Calculated properties

Formula & Case & Method & Remark & ¹¹⁵In quadrupole coupling C_Q (eQV_zz/h) [MHz] & Asymmetry ηQ of the quadrupole coupling tensor \\
\hline
amorphous InGaZnO4 quenched at 270 K/ps & In atom (bonded to 5 O; 2.65 Å from the defect) at interstitial H (charge +1; as a hydroxyl; nearest metals In at 2.4 Å, In at 2.6 Å, Zn at 2.8 Å, Zn at 2.8 Å and Ga at 2.8 Å) & r2SCAN meta-GGA & such values missed their lab check, which had only other elements; a learned potential made the glass; the sign means little, as η is near 1 & -252 & 0.95 \\
a-InGaZnO (In:Ga:Zn = 4:2:3) & In atom (neighbours O at 2.12, 2.19, 2.21, 2.24 and 2.30 Å; H at 1.83 Å; nearest metal Ga at 3.14 Å; 1.83 Å from the defect) at interstitial H (charge -1; as H on metal; nearest metals In at 1.8 Å, In at 2.1 Å, Zn at 2.5 Å, Ga at 2.5 Å and Zn at 3.2 Å) & LAK on r2SCAN geometries & such values missed their lab check, which had only other elements; a learned potential made the glass; usually not the lowest form at this charge & -177 & 0.83 \\